{"formula": "HfZrO4", "sg": "P21", "case": "Bi on Zr's site, an ordered alloy", "xc": "r2SCAN with HSE06 band edges", "remark": "this method missed its lab check on levels", "zero-phonon line energy E_ZPL for capture of an electron by the defect with charge +1 [eV]": 3.76, "lattice relaxation energy for electron capture by the +1 charge state [eV]": 0.97, "mean phonon energy ħω for electron capture at q = +1 [meV]": 75, "lower bound on the Huang–Rhys factor S for electron capture in charge state +1": 13.0, "classical energy barrier to non-radiative electron capture by the defect in charge state +1 [eV]": 2.01, "emission linewidth at 300 K for electron capture by the +1 charge state [eV]": 0.67}
{"formula": "ZnInGaO4", "sg": "R3m", "case": "Fe on Ga's site, ordered model, charge +1, 4 unpaired electrons, no free-carrier scattering, 1e20 defects/cm³, 300 K, relaxation-time approximation", "xc": "PBEsol (partly with r2SCAN force constants) + T-matrix and Boltzmann transport", "remark": "the same calculation in r2SCAN missed its lab check on dopants that give free carriers; the defect's scattering is probably a little low; leaves out scattering by the defect's spin or reorientation; the change in the bonds probably reaches beyond the atoms calculated; the real, disordered material conducts heat much less well", "phonon frequency at 50% cumulative lattice thermal conductivity [THz]": 1.6, "MFP below which phonons contribute 50% of the lattice thermal conductivity [nm]": 190}
{"formula": "amorphous MoO3 slab with a surface OH density of 4.1 per nm², modeling the native oxide on molybdenum", "case": "reaction C2H5O* → C2H4 + OH* at a full inhibitor layer of ethanol (bound by EtOH + OH* → C2H5O* + H2O; 3.4 per nm²), 1.46 nm² of surface per supercell", "xc": "transition-state theory on rev-vdW-DF2//r2SCAN+rVV10", "remark": "r2SCAN+rVV10 missed its lab check on layers' densities and losses; from a constrained structure, not a true saddle; one patch of a glass that a learned potential made; the loss may only thin the layer; with estimated vibrations", "lg(r_net / s⁻¹) per site, competing pathways excluded, T = 150 °C": -2.9, "lg(r_net / s⁻¹) per site, competing pathways excluded, T = 250 °C": 0.2, "lg(r_net / s⁻¹) per site, competing pathways excluded, T = 350 °C": 2.3, "lg(r_net / s⁻¹) per site, competing pathways excluded, T = 450 °C": 3.9}
{"formula": "aqueous cleavage of the Hf-O bond of HfF3-OSi(OH)3 (a cluster model of a silicate of Hf) by water", "case": "microsolvated by 3 additional waters, hydrolysis in pure water", "xc": "ωB97M-V/C-PCM//B3LYP-D4", "remark": "this method missed its lab check; rough, as its top isn't a saddle; the metal has fewer neighbors than in many solids, so may react far more easily than its film; the metal may hold too few waters; ωB97M-V's barriers on metals are below measured ones; forms with a further bridge, which can be much lower, were left out", "largest free energy barrier at 25 °C measured from the reactants or any preceding minimum [kJ mol⁻¹]": 97.5, "log₁₀(k_TST/s⁻¹) per bond (pure H₂O, 25 °C)": -4.3}
{"formula": "reaction Co(acac)2* + H* → Co(acac)* + Hacac* on Co/Si-terminated CoSi(100)", "case": "Hacac: acetylacetone (enol), acac: acetylacetonate", "xc": "harmonic transition-state theory on r2SCAN+rVV10//rev-vdW-DF2", "remark": "the same calculation in rev-vdW-DF2 missed its lab check on barriers; the energy of spin polarization is rev-vdW-DF2's; DFT didn't follow the whole path; the slab's lower magnetic state isn't used", "log10 of the reverse rate constant in s⁻¹ at 300 °C, per site at unit coverages": 0.8}
{"formula": "single Pd atom on free-standing graphene with a C monovacancy whose 3 edge atoms are substituted by N", "xc": "r2SCAN+rVV10", "remark": "not checked against measurements", "out-of-plane migration barrier through the layer from the landing site [eV]": 2.87}
{"formula": "reaction Ru(C2H5)Cp(CO)* → Ru(C2H5)(CO)* + (Cp)* on Ru(10-15)", "xc": "optB88-vdW//rev-vdW-DF2", "remark": "the same calculation in rev-vdW-DF2 missed its lab check; the barrier may be too low, as DFT didn't follow the whole path; the barrier may be far too high, as the path may not begin at the reactant's lowest pose", "activation barrier relative to the adsorbed reactant [eV]": 0.42}
{"formula": "hydrogen interstitial defect in a-In-Zn-O, In/Zn = 5/1", "case": "site mean", "xc": "HSE06 (relaxed in HSE06)", "remark": "a learned potential made the glass; not checked against measurements; leaves out levels buried in the valence band, so may be too shallow; some of its traps are shallow in r2SCAN, and may ionise in a larger cell", "filled Kohn-Sham defect level relative to the conduction band minimum (charge -1, as a hydroxyl beside two trapped electrons) [eV]": -0.66}
{"formula": "bond cleavage in CH3CH* yielding CH3C* and H* on the Mo/N-terminated (001) facet of β-phase Mo2N", "xc": "rev-vdW-DF2", "remark": "not checked against measurements", "reaction energy for separately adsorbed reactants and products [eV]": -0.64}
{"formula": "electron-induced loss of a singly charged fluorine cation from gas-phase WF6 leaving neutral WF5 and 2 free electrons", "xc": "B2GP-PLYP-D3(BJ)//ωB97X-D3(BJ)", "remark": "not checked against measurements", "thermochemical onset at 0 K [eV]": 22.43}
{"formula": "hydroxylated m-ZrO2(-111) slab carrying 4.5 bridging OH per nm²", "case": "MoCl5 adsorbed on a full inhibitor layer of butanethiol (bound by BuSH + OH* → C4H9S* + H2O; 3.0 per nm²), less one molecule per cell,, 1.33 nm² of surface per supercell", "xc": "HSE06-D3(BJ)//r2SCAN+rVV10", "remark": "not checked against measurements", "non-dissociative adsorption energy (negative if bound) [eV]": -2.58}
{"formula": "AlMe3 adsorbed on bare GaN(10-10)", "case": "coverage 1.01 per nm², reacted: split into AlCH3 (on Ga and N) and 2 × CH3 (on Ga), 2 Al-C bonds opened", "xc": "r2SCAN+rVV10", "remark": "not checked against measurements; counts from the monomer, though the vapour can be largely dimers; other products may be lower", "reaction energy for chemisorption from the gas, with reaction at the surface (negative = exothermic) [eV]": -3.42}
{"formula": "gaseous Ti(OMe)4(AsH3)", "xc": "PBE0-D3(BJ)", "dipole moment [D]": 0.55, "energy of the highest-lying occupied molecular orbital [eV]": -7.62, "calculated HOMO-LUMO energy gap [eV]": 6.96, "zero-point energy (ZPE) [kJ mol⁻¹]": 496.9, "S°_298 [J/(mol K)]": 632, "wavenumber of the strongest IR-active mode in the harmonic approximation [cm⁻¹]": 1192}
{"formula": "the gas-phase dissociative electron attachment e⁻ + SiF3(OH) → SiF3 + OH⁻", "xc": "PBE0-D3(BJ)//ωB97X-D3(BJ)", "remark": "not checked against measurements", "thermochemical onset at 0 K [eV]": 4.12}
{"formula": "ZrCu2Cd", "sg": "Fm-3m", "case": "at the r2SCAN equilibrium geometry", "xc": "r2SCAN+SOC", "Fermi velocity averaged over the Fermi surface [×10⁵ m/s]": 6.03}
{"formula": "thermal ALD of Ir on Ir(211) from Ir(CH2CHCH2)(CO)3, then NH3", "case": "doses: 10 Pa for 2 s then 100 Pa for 10 s, with 5 s purges", "xc": "a mean-field microkinetic model on RPBE//rev-vdW-DF2 (worse than guessing on published processes)", "remark": "this model missed its lab check; every site acts as a step edge in the model; the precursor already loosens a ligand as it lands; the model has no sink for the precursor's carbon, so any that stays limits growth; near this end, growth that counts as self-limited may still rise with the dose", "T_min of the ALD window (scan range 50–400 °C) [°C]": 300}